{"formula": "hexagonal diamond Si", "case": "applied [11-20]–[0001] shear of +0.75%", "xc": "GFN1-xTB (tight binding)", "hole eff. mass (directional harmonic avg.) [m_e]": 0.379, "strain energy [meV per atom]": 0.135, "shear stress [GPa]": 0.260, "expt.": "unstrained Si (diamond, Fd-3m): hole mass 0.52 m_e (300 K)"}
{"formula": "thiourea (CH4N2S)", "sg": "Pnma", "case": "+1.2% uniaxial strain along [001]", "xc": "r²SCAN+D3(BJ)", "remark": "doubtful", "hole eff. mass (directional harmonic avg.) [m_e]": 1.282}
{"formula": "BeMg3S2Se2", "sg": "R3m", "case": "-2.25% biaxial strain in the (10-10) plane, other dimensions held", "xc": "r²SCAN", "hole eff. mass (directional harmonic avg.) [m_e]": 0.633, "strain energy [meV per atom]": 10.62, "mean in-plane stress (negative in compression) [GPa]": -3.525}
{"formula": "layered LiNbO2", "case": "-1.5% uniaxial deformation along [1-100]", "xc": "GGA-PBEsol", "hole eff. mass (directional harmonic avg.) [m_e]": 0.659, "strain energy [meV per atom]": 2.963, "uniaxial stress (tension positive) [GPa]": -6.394}
{"formula": "Ti3S5Te", "sg": "No. 157", "case": "in the Hf3S5Te lattice", "xc": "SG4", "remark": "doubtful: the gap is so narrow that the bands may be inverted", "hole eff. mass (directional harmonic avg.) [m_e]": 0.771}
{"formula": "Be2Mg3Se2Te3", "sg": "No. 160", "case": "-2% (0001) biaxial strain", "xc": "r²SCAN+rVV10", "hole eff. mass (directional harmonic avg.) [m_e]": 0.468, "strain energy [meV per atom]": 6.294, "mean in-plane stress (negative in compression) [GPa]": -1.956}
{"formula": "Cd3HgSeS3", "sg": "Ima2", "xc": "r²SCAN", "hole eff. mass (directional harmonic avg.) [m_e]": 0.231, "total energy with respect to the Amm2-ordered phase [meV per atom]": 3.309}
{"formula": "CsKAu2Cl8", "sg": "No. 5", "case": "applied [010]–[001] shear of +3%", "xc": "GGA-PBEsol", "remark": "doubtful", "hole eff. mass (directional harmonic avg.) [m_e]": 4.561}
{"formula": "Ba2Y2S5", "sg": "No. 46", "xc": "BLYP", "hole eff. mass (directional harmonic avg.) [m_e]": 0.547}
{"formula": "AgSc3As2Te2", "sg": "No. 115", "xc": "r²SCAN", "hole eff. mass (directional harmonic avg.) [m_e]": 1.358}
{"formula": "YSc4GaN6", "sg": "No. 10", "xc": "r²SCAN", "hole eff. mass (directional harmonic avg.) [m_e]": 0.395}
{"formula": "Al7GaP2As6", "sg": "No. 25", "xc": "r²SCAN", "remark": "doubtful", "hole eff. mass (directional harmonic avg.) [m_e]": 0.292}
{"formula": "triclinic tetrathiafulvalene (C6H4S4)", "case": "P = 0.5 GPa", "xc": "rVV10", "hole eff. mass (directional harmonic avg.) [m_e]": 2.334}
{"formula": "Ba2Li4Sn2SeS5Te2", "sg": "No. 8", "xc": "GGA-PBEsol", "hole eff. mass (directional harmonic avg.) [m_e]": 0.795}
{"formula": "Rb4HClBr2", "sg": "No. 10", "xc": "GGA-PBEsol", "remark": "doubtful", "hole eff. mass (directional harmonic avg.) [m_e]": 4.029}
{"formula": "Mg3Zn5S6Te2", "sg": "No. 156", "xc": "GGA-PBEsol", "hole eff. mass (directional harmonic avg.) [m_e]": 0.300, "VRH shear modulus G [GPa]": 23.02, "E_VRH [GPa]": 61.29, "c11 [GPa]": 95.76, "c12 [GPa]": 46.83}
{"formula": "tetragonal CHN", "case": "P = 4 GPa", "xc": "rev-vdW-DF2", "remark": "doubtful", "hole eff. mass (directional harmonic avg.) [m_e]": 1.915}
{"formula": "C10Br8", "sg": "No. 14", "xc": "rVV10", "hole eff. mass (directional harmonic avg.) [m_e]": 1.542, "VRH shear modulus G [GPa]": 4.57, "E_VRH [GPa]": 12.38, "ν (Hill average)": 0.355}
{"formula": "C6Cl2N2S4", "sg": "P21/c", "xc": "r²SCAN+D4", "hole eff. mass (directional harmonic avg.) [m_e]": 3.426}
{"formula": "Ca2AsI", "sg": "No. 156", "case": "applied [0001]–[1-100] shear of +3.38%", "xc": "LDA", "remark": "doubtful", "hole eff. mass (directional harmonic avg.) [m_e]": 0.981}
{"formula": "In4GaScSb6", "sg": "No. 25", "xc": "r²SCAN", "hole eff. mass (directional harmonic avg.) [m_e]": 0.199}
{"formula": "In2TeSe", "sg": "No. 156", "case": "ordering with P3m1 symmetry, 17% of pairs unlike", "xc": "r²SCAN+D3(BJ)", "hole eff. mass (directional harmonic avg.) [m_e]": 0.168, "E_rel (reference: P-6m2 ordering, 33% unlike pairs) [meV per atom]": 0.190}
{"formula": "SO3", "sg": "No. 14", "case": "-2% uniaxial deformation along [001]", "xc": "rev-vdW-DF2", "hole eff. mass (directional harmonic avg.) [m_e]": 3.240, "strain energy [meV per atom]": 0.852, "uniaxial stress (tension positive) [GPa]": -0.521}
{"formula": "CSe2", "sg": "No. 136", "xc": "rVV10", "remark": "doubtful", "hole eff. mass (directional harmonic avg.) [m_e]": 0.965}